Computed values

Calculations on a W(100) (Im3̄m)/cubic Ca₄Al₆O₁₃(100) stack with r2SCAN+rVV10 (remark: this method failed a lab check: work of separation) yield an interfacial work of separation of 2.55 J m-2.

With r2SCAN+rVV10, we obtain for an orthorhombic PtSi(101)/orthorhombic PtGe(101) stack, lattice match 3 an interfacial work of separation of 3.28 J m-2, a shortest interatomic distance across the interface of 2.37 angstrom and a work function of PtSi minus that of PtGe of 0.106 eV.

With r2SCAN+rVV10, we obtain for a hexagonal Mg₃BN₃(101̄0)/orthorhombic MoO₃(100) stack an interfacial work of separation of 0.740 J m-2, a shortest interatomic distance across the interface of 2.04 angstrom and an interface dipole of -2.37 eV.

Calculations on a cubic BAs(110)/orthorhombic YScO₃(001) stack with r2SCAN+rVV10 yield an interfacial work of separation of 2.16 J m-2, a shortest interatomic distance across the interface of 1.43 angstrom and an interface dipole of 3.44 eV.

With r2SCAN+rVV10, we obtain for an orthorhombic Cu₃Al(100)/tetragonal CuAl₂(101) stack, lattice match 2 an interfacial work of separation of 2.89 J m-2, a shortest interatomic distance across the interface of 2.38 angstrom and a work function of Cu₃Al minus that of CuAl₂ of 0.257 eV.

With r2SCAN+rVV10, we obtain for a tetragonal Ba₄As₂O(001)/hexagonal MoTe₂(0001) stack an interfacial work of separation of 0.423 J m-2, a shortest interatomic distance across the interface of 3.49 angstrom and an interface dipole of -1.09 eV.

Calculations on Fm-3m YP(100) on Im-3m Mo(100) with r2SCAN+rVV10 yield an interfacial work of separation of 2.69 J m-2, a shortest interatomic distance across the interface of 2.47 angstrom and a work function of YP minus that of Mo of -0.00910 eV.

With r2SCAN+rVV10, we obtain for a tetragonal ThOSe(001)/tetragonal CuInSe₂(110) stack an interfacial work of separation of 0.464 J m-2, a shortest interatomic distance across the interface of 2.47 angstrom and an interface dipole of -0.0663 eV.

Calculations on R-3 CaSnO3(01-12) on Pnma YCuS2(100) with r2SCAN+rVV10 yield an interfacial work of separation of 0.835 J m-2, a shortest interatomic distance across the interface of 2.08 angstrom and an interface dipole of -2.23 eV.

Calculations on a tetragonal XeIF₇(001)/tetragonal CaGeN₂(110) stack with r2SCAN+rVV10 yield an interfacial work of separation of 1.17 J m-2, a shortest interatomic distance across the interface of 1.82 angstrom and an interface dipole of 4.26 eV.

Calculations on a trigonal CuScS₂(112̄0)/cubic InP(110) stack with r2SCAN+rVV10 yield an interfacial work of separation of 0.652 J m-2, a shortest interatomic distance across the interface of 2.22 angstrom and an interface dipole of 0.177 eV.

Calculations on P-3m1 MgBe2N2(0001) on Cmcm Ta3N5(001) with r2SCAN+rVV10 yield an interfacial work of separation of 1.69 J m-2, a shortest interatomic distance across the interface of 1.67 angstrom and an interface dipole of -0.392 eV.